Al vacancy on Al/Y-terminated C15 Al2Y(111), ideal cut, lowest-energy termination by DFT-PBEsol (remark: the same calculation in r2SCAN missed its lab check on pure metals' adatoms; a lower path may exist; a lower form of the defect may exist; this ideal face wouldn't be stable in equilibrium) => hopping barrier 2.55 eV, activation energy Q for diffusion, formation plus migration, at exact stoichiometry and 300 °C 3.84 eV
diffusion of the Al self-interstitial along the metastable form of the Σ5 (310)[001] symmetric tilt grain boundary in θ-CuAl2 by RPBE (remark: not checked against measurements; metastable, as the host can rebuild around the defect; the defect's lowest form includes an antisite, and might come apart; a path might leave an antisite behind; may depend on the cell's width) => activation energy for migration along [13̄0] 0.67 eV, minimum migration barrier over directions, relative to the bulk value -0.22 eV, migration barrier in the easiest direction minus the bulk's, plus the segregation energy -1.37 eV
wurtzite aluminium nitride [P6₃mc, No. 186], Asᵢ diffusion, path: the lowest for long-range travel, charge -1 by DFT-PBEsol (remark: not checked against measurements) => activation energy for migration 1.49 eV
alpha-calcium difluoride, Pᵢ diffusion, path: the lowest for long-range travel within one plane, charge -1 by DFT-PBEsol (remark: not checked against measurements) => activation energy for migration 0.13 eV